Calculated properties

1. Mg2SnZnO4 (space group P2/m): TM volume 11 Å³/atom